At the HISS level, an S vacancy near the interface of amorphous SiO2 on monolayer MoS2 (1.5 Å into the monolayer MoS2 from interface 1, at a site bonded to 3 Mo, Fermi level at the VBM of monolayer MoS2, against orthorhombic S8) (remark: one site in one model; not checked against measurements) shows a formation energy, charge state +1 of 3.21 eV and a formation energy, charge state 0 of 3.16 eV.
At the rev-vdW-DF2 level, Ir(100) with adsorbed OCHCH2CO (remark: this method missed its lab check) shows a formation energy referenced to gas-phase H2O, CH4 and H2 of 2.97 eV.
According to optB88-vdW//rev-vdW-DF2, Me-amd adsorbed on Ru(10-15) precovered with 17.7 Si per nm² (1.69 nm² cell, Me-amd: N,N'-dimethylacetamidinate) (remark: the same calculation in rev-vdW-DF2 missed its lab check on clean surfaces; the surface itself rearranges; the layer rearranges into a lower form than its reference; the layer is metastable) has a formation energy referenced to gas-phase CH4, NH3 and H2 of 2.48 eV.
At the PBEsol on r2SCAN geometries level, a neutral Al vacancy in Ni2Al3 (P-3m1) (remark: not checked against measurements) shows an E_f (bulk Al reference) of 3.15 eV.
At the DD-PBE0 level, the chlorine-on-oxygen substitutional defect in InGaZnO4 (amorphous, low density, 5.53 g/cm³) (EF = EC, μ = ½E(Cl2) and ½E(O2), site with original d(O–Ga) = 1.85 Å, d(O–Zn) = 1.93 Å, d(O–In) = 2.14 Å) (remark: a learned potential made the glass; not checked against measurements; one site in one model; includes a lasting rearrangement of the glass) shows a formation energy of the defect in the +1 charge state of 1.34 eV.
At the r2SCAN level, Ga at the As site near the cation-terminated In0.5Ga0.5As(001) interface with Al2O3 on top (0.7 Å into the In0.5Ga0.5As from interface 2, the lower cation-terminated (001) face of In0.5Ga0.5As against Al2O3, at a site bonded to 2 Ga + 2 In, Fermi level at the VBM of In0.5Ga0.5As, against α-Ga and grey As) (remark: one site in one model; its depth differs with its charge; not checked against measurements) shows a formation energy, charge state -1 of 2.03 eV and a formation energy, charge state -2 of 2.58 eV.
According to HISS, an interstitial O defect in the near-interface region of an amorphous HfO2/monolayer WSe2 stack (0.2 Å into the monolayer WSe2 from interface 1, bonded to 1 Hf + 1 Se at charge 0, bonded to 3 Hf at charge -2, Fermi level at the VBM of monolayer WSe2, against O2 molecules) (remark: one site in one model; not checked against measurements) has a formation energy, charge state 0 of -0.74 eV and a formation energy, charge state -1 of 0.53 eV.
At the rev-vdW-DF2 level, Ru(chd) adsorbed on Al/Ru-terminated RuAl(110) (chd: 1,3-cyclohexadiene) (remark: this method missed its lab check) shows a formation energy w.r.t. Ru(s) + CH4(g) + H2(g) of 5.71 eV.